DFT results

Crystal & Space group & Case & Method & Remark & Result \\
\hline
β-Si3N4 & P63/m & Si on N's site next to a vacancy of N, in its lowest form at each charge & HSE06 hybrid DFT & the supercell may bias an open shell's anisotropy; not checked against measurements & dE_f/dε_∥ ((001) biaxial strain, tension positive, charge state +1, EF = E_VBM) -409 meV/%; lowest slope of formation energy vs. tensile strain among defect orientations, uniaxial stress along [100], charge +1, Fermi level at the valence band maximum -176 meV/%; formation energy change per unit tensile strain under [100] uniaxial stress, highest value over orientations, q = +1, EF at the valence band maximum -87 meV/% \\
Sc3Ni4Si4 & Immm & structure optimized with r2SCAN, axes chosen so that c > b > a & LAK + Boltzmann transport with a constant mean free path & the same calculation in r2SCAN missed its lab check & apparent carrier concentration from the magnitude of the mean Hall coefficient at 295 K 2.27 ×10²² cm⁻³; Hall mobility per nm of mean free path at 295 K 1.20 cm²/(V s) \\
gas-phase reaction SiCl2(NH2)2 → SiCl(NH2)2 + Cl & - & - & a collision-limit estimate on ωB97M(2)//PBE0-D3(BJ) & not checked against measurements & upper-limit estimate of log10(k∞ / s⁻¹) at T = 200 °C -35.9; upper-limit estimate of log10(k∞ / s⁻¹) at T = 300 °C -26.6; upper-limit estimate of log10(k∞ / s⁻¹) at T = 400 °C -20.1 \\
pristine Cu(111) & - & reaction Ru(EtCp)(NC4H4) → Ru(EtCp)* + NC4H4* (Ru(EtCp)(NC4H4) = (ethylcyclopentadienyl)(pyrrolyl)ruthenium), 0.88 nm² supercell & RPBE//r2SCAN+rVV10 & r2SCAN+rVV10 missed its lab check on barriers; a lower, reacted state exists; crowded by its periodic images & surface reaction barrier starting from the adsorbed state 1.61 eV \\
La_i in amorphous Al2SiO5 & - & charge state +1, averaged over the lowest-energy site in each cell & r2SCAN meta-GGA & this method missed its lab check; a learned potential made the glass & distance between La and the closest atom 2.30 Å \\
SiH2I2* on NiSi(010) (Ni/Si termination, cell with b < a < c) & - & - & detailed balance with unit sticking on rev-vdW-DF2 & this method missed its lab check on binding energies; some starts fell apart, so it may be short-lived & log10(k_des/s⁻¹) at 200 °C 3.7; log10(k_des/s⁻¹) at 300 °C 6.0; log10(k_des/s⁻¹) at 400 °C 7.6 \\
WSi2 & I4/mmm & random distribution of silicon vacancies, concentration 9% on the silicon sublattice, 5.8 per 100 sites overall & GGA-PBEsol & - & density of states at the Fermi level 0.40 states/(eV atom) \\
Re & P63/mmc & zirconium on a rhenium site at an I2-type (0001) stacking fault & PBEsol on r2SCAN geometries & not checked against measurements & E_seg at the site nearest the fault plane, negative for binding -0.655 eV \\
the aqueous cleavage of the Si-Si bond of SiH2(OH)-SiF3 (a cluster model of silicon) by water & - & 3 further explicit waters, in pure water, associative path & ωB97M-V/SMD//B3LYP-D4 & this method missed its lab check & effective activation Gibbs energy at 25 °C (maximum rise above the lowest preceding minimum, reactants included) 49.2 kJ/mol; log10 of the pseudo-first-order Eyring rate constant per bond in s⁻¹ at 25 °C in pure water 4.2 \\
N2H4-adsorbed α-cristobalite SiO2 (101) surface, 4.9 single silanol groups/nm² & - & adsorbed without dissociation, 0.61/nm² & r2SCAN+rVV10 & - & net Bader charge of the adsorbate 0.12 e; E_vac(after adsorption) − E_vac(before adsorption) -0.65 eV \\
reaction Ta(NH)* → Ta* + NH* on N-terminated ε-TaN(10-11) & - & - & harmonic transition-state theory on RPBE//rev-vdW-DF2 & the saddle has no imaginary mode on a rigid slab; the barrier may be far too high, as the path may not begin at the reactant's lowest pose & base-10 logarithm of the forward reaction rate constant in s⁻¹ at 200 °C 0.4; base-10 logarithm of the forward reaction rate constant in s⁻¹ at 300 °C 2.6; base-10 logarithm of the forward reaction rate constant in s⁻¹ at 400 °C 4.1; log10 kb (s⁻¹ per site, unit coverages) at 300 °C 7.3 \\
polar dissociation of an isolated GeCl(OH)2 molecule to GeCl(OH)⁺ and OH⁻ by electron impact & - & - & ωB97M-V//ωB97X-D3(BJ) & not checked against measurements & reaction threshold energy from thermochemistry at 0 K 10.30 eV \\